Compound; Symmetry; Case; Method; Remark; γ_surf [J m⁻²]
rhombohedral Sr6CdZr(BO3)6; R-3; (01-12) surface; DFT (r2SCAN); -; 0.98
trigonal RbLiCrO4; P31c; (11-20) surface, spin polarization neglected; DFT (r2SCAN); -; 0.37
Pd2AgBi; Fm-3m; (111) surface; DFT (r2SCAN); -; 0.97
tetragonal ordered Ga0.2Al0.8Sb; I-4; (1 0 1) surface; DFT (r2SCAN); -; 0.69
rhombohedral BaTh3As4; R-3m; (01-18) surface; r2SCAN+rVV10; -; 0.86
La4BiTe7; P-4m2; (111) surface; r2SCAN+rVV10; -; 0.62
Ca5Al2Bi6; Pbam; (120) surface; DFT (r2SCAN); -; 0.41
orthorhombic Y3Mg2Os; Cmmm; (1 0 0) surface; DFT (r2SCAN); -; 1.07
monoclinic Zr2NiP; P2_1/m; (1 1 1) surface, spin polarization neglected; DFT (r2SCAN); -; 1.74
orthorhombic Cr3Rh7; Amm2; (0 0 1) surface; DFT (r2SCAN); -; 2.35
monoclinic LiCa3Ga3; C2/m; (2 0 -1) surface; DFT (PBEsol); -; 0.64
orthorhombic Ti2GaGe3; Amm2; (1 1 1) surface; DFT (r2SCAN); -; 1.39
trigonal HfTa3C2; P-3m1; (10-12) surface; DFT (r2SCAN); -; 2.28
trigonal Zr6Tc5Au; P-3m1; (11-20) surface; DFT (r2SCAN); -; 2.22
Zn2HfO4; C2/m; (100) surface; DFT (r2SCAN); -; 0.60
orthorhombic Ni3Cu5; Cmmm; (2 2 1) surface; DFT (r2SCAN); -; 1.79
Ba2AuBi; Fm-3m; (111) surface; r2SCAN+rVV10; -; 0.55
orthorhombic RuSi2; Cmce; (1 1 0) surface; DFT (r2SCAN); -; 1.60
tetragonal Nb3B2; P4/mbm; (1 1 1) surface; DFT (r2SCAN); -; 3.17
monoclinic Zr8O3N; P2/m; (1 1 -1) surface; DFT (r2SCAN); -; 2.03
rhombohedral B6As; R-3m; (10-14) surface; r2SCAN+rVV10; may be polar; 2.97
rhombohedral RbIO3; R3m; (11-23) surface; r2SCAN+rVV10; may be polar; 0.53
tetragonal Ta4W; I4/m; (2 1 0) surface; DFT (PBEsol); -; 2.88
tetragonal ErNi4As2; P4_2/mnm; (2 1 0) surface, spin polarization neglected; DFT (r2SCAN); -; 1.58
Sn2OF5; C2/m; (100) surface; r2SCAN+rVV10; -; 0.49
monoclinic YIn3N4; Cm; (0 1 0) surface; DFT (r2SCAN); -; 1.36
BaCd2O3; Imm2; (031) surface; DFT (r2SCAN); -; 0.78
Fe13Si2; P-1; (001) surface; DFT (r2SCAN); -; 2.44
monoclinic Cd3Te2Se; Cc; (1 3 -3) surface; r2SCAN+rVV10; -; 0.40
tetragonal ScGeO; P4/nmm; (0 0 1) surface; DFT (r2SCAN); -; 1.06
orthorhombic CaCu10Zn2; Fmmm; (1 1 3) surface; DFT (r2SCAN); -; 1.42
tetragonal Cr8Re; I4/mmm; (3 1 0) surface; DFT (r2SCAN); -; 2.81